Computed values

Compound & Symmetry & Theory & Density of states within about 0.2 eV of the Fermi level [states/eV per atom] \\
\hline
GaCu2AuS4 & I-42m & AM05 & 0.640 \\